Simulation summary

According to HSE06, the (10-10) surface of RbKNaSb in P-3m1 (9.7 Å film) has a calculated energy band gap of 0.42 eV.
At the optPBE-vdW level, the (110) facet of Ni2CuAl in Pmmm, orthorhombic (4.1-Å-thick slab) shows a work function φ of 4.83 eV.
According to vdW-DF3-opt1, the (10-10) facet of Zr2VCo3 in P6_3/mmc, hexagonal (13.0-Å-thick slab) has a DOS within ~0.2 eV of E_F of 1.241 states/eV per atom.
According to r2SCAN, neutral Mg on the In site (MgIn) in Mg3Rh2PdIn3 in P-62m, hexagonal (27 atoms per supercell) has a DOS within ~0.4 eV of E_F of 0.420 states/eV per atom.
According to MACE-MPA-0 (machine-learned potential), CdCo2F6 in P-31m, trigonal has a single-crystal elastic constant C44 of 37.07 GPa, an isotropic Poisson ratio (VRH) of 0.336, a longitudinal wave velocity of the polycrystalline aggregate of 4.891 km s⁻¹, a S-wave velocity of the polycrystalline material of 2.433 km s⁻¹ and an elastic Debye temperature θ_D of 341.1 K.
At the PBEsol level, the (110) facet of MnFe2Co in Pmm2, orthorhombic (5.7-Å-thick slab) shows a net spin moment of 2.22 μ_B/atom.
According to MACE-MPA-0 (machine-learned potential), the (110) facet of Sc4FeGa3 in P4/mmm, tetragonal (4.5-Å-thick slab) has a γ_surf of 1.19 J m-2.
According to PET-OMat-S (machine-learned potential), a neutral vacancy on the Cu sublattice (VCu) in MgSc4PtCu2 in R-3m, rhombohedral (32-atom simulation cell, with respect to the elemental phases) has a ΔE_f of 1.20 eV.
According to PBEsol, Y5TaNbO12 in C2, monoclinic has a heat of formation of -3.45 eV per atom.
At the PBEsol level, the (10-10) surface of TaRu5 in P-62m (16.4 Å film) shows a DOS within ~0.2 eV of E_F of 1.055 states/eV per atom.
At the r2SCAN+D3(BJ)-ATM level, the (010) facet of Mo6Ag in Fmmm, orthorhombic (6.6-Å-thick slab) shows a work function φ of 4.74 eV.
According to PBEsol, ordered Hf0.5Ti0.5WO4 in Imm2, orthorhombic has a bulk modulus B of 251 GPa.